Simulation summary

Within r2SCAN, Ir3Te2Se4 (space group C2/m) is found to have an average Bader charge of Ir of 0.00 e, an average Bader charge of Te of 0.31 e and an average Bader charge of Se of -0.16 e.